Calculated properties

With HSE06 hybrid DFT, we obtain for neutral H in an interstitial position (H(i)) in Al2CO (space group I-42d, #122) (32-atom cell) (remark: doubtful) a net spin moment of the cell of 0.250 μB and a largest spin moment on one atom of 0.004 μB.

With GGA-PBEsol, we obtain for Mn replacing Fe (MnFe) in ordered Cs2K0.5Li0.5FeF6 (space group R-3m, #166) (1 in 4) a net spin moment of the cell of 19 μB and a largest spin moment on one atom of 4.005 μB.

Calculations on Al replacing Si (AlSi) in Hf2TiSiO8 (space group I-4m2, #119) (1 in 4) with DFT-LDA (remark: doubtful: the moment doesn't fit the electron count, so bands are partly filled on this k-mesh) yield a net spin moment of the cell of 0.690 μB and a largest spin moment on one atom of 0.087 μB.

With vdW-DF-C09, we obtain for a neutral vacant O site (VO) (site 3 of 8) in Ti3SiO8 (space group Cm, #8) (36-atom cell) a net spin moment of the cell of 1.995 μB and a largest spin moment on one atom of 0.653 μB.